Computed values

Crystal; Symmetry; Case; Functional; Formation enthalpy [eV per atom]; measured
intermetallic Ta3Co2Be; Fd-3m; -; r2SCAN; -0.15; -
barium lanthanum bismuth oxide (Ba2LaBiO6); P21/c; -; PBE; -2.37; -
MnGaAl; I4mm; -; r2SCAN; -0.13; -
potassium manganese bromide (K2MnBr6); I4/m; -; r2SCAN; -1.35; -
Li4Pt2PbSi; I-42d; no spin; r2SCAN; -0.63; -
intermetallic Sr6NiCdSn; Immm; -; r2SCAN; -0.24; -
cesium protactinium selenide (CsPaSe3); Pnma; -; r2SCAN+rVV10; -1.59; -
NaSbTe2; Fdd2; -; r2SCAN; -0.54; -
Ni2SiO4; Fd-3m; -; r2SCAN; -1.96; formation enthalpy -328 kcal/mol (spinel, 298 K)
lithium osmium oxide (LiOsO3); P321; -; r2SCAN; -1.47; -
silver strontium tin selenide (Ag2SrSnSe4); I222; -; HSE06; -0.80; -
gold aluminum sulfide (AuAlS2); I-42d; -; r2SCAN+rVV10; -0.69; -